Simulation summary

ScTi2ZnN in P4/mmm; r²SCAN; average on-site plus induced spin moment μs per Ti: 0.32 μ_B
Ba2CoF6 in Cmce; r²SCAN+U; average on-site plus induced spin moment μs per Co: 3 μ_B
RbGdW2O8 in C2/c; r²SCAN; average on-site plus induced spin moment μs per Gd: 7 μ_B
Ba2NdCu2NbO8 in P4/mmm; r²SCAN; average on-site plus induced spin moment μs per Cu: 0.64 μ_B
Bi2ScCrO6 in P21/c; r²SCAN+U; average on-site plus induced spin moment μs per Cr: 3 μ_B
NiV2O6 in C2/m; r²SCAN+U; average on-site plus induced spin moment μs per Ni: 2 μ_B
TlCrMoF6 in C2/c; r²SCAN+U; average on-site plus induced spin moment μs per Cr: 4 μ_B; average on-site plus induced spin moment μs per Mo: 3 μ_B
NiSiF6 in R-3; r²SCAN+U; average on-site plus induced spin moment μs per Ni: 2 μ_B
NiPa2O6 in Pnnm; r²SCAN+U; average on-site plus induced spin moment μs per Ni: 2 μ_B
CsCoScSe3 in Cmcm; r²SCAN; average on-site plus induced spin moment μs per Co: 2.8 μ_B
Sc2GaVO6 in R3; r²SCAN+U; average on-site plus induced spin moment μs per V: 2 μ_B
CsBa2Mn2F11 in I4/mmm; r²SCAN+U; average on-site plus induced spin moment μs per Mn: 4 μ_B